DFT results

crystal	symmetry	method	magnetization M [μB per atom]
Ce3CuGa2Al3	P-62m	DFT (PBE)	0.00
LiSnMoF6	Cm	DFT (r2SCAN)	0.00
Mg3Sn2P4Po	P1	r2SCANh	0.00
BaLu2ZnO5	P4/mbm	DFT (r2SCAN)	0.00
FrCs3Cl4	Pm-3m	r2SCAN+rVV10	0.00
CoFeO(AsO4)	C2/c	hybrid DFT (HSE06)	0.00
RhTeCl	R3m	r2SCAN+rVV10	0.00
RhV2O6	P42/mnm	DFT (r2SCAN)	0.11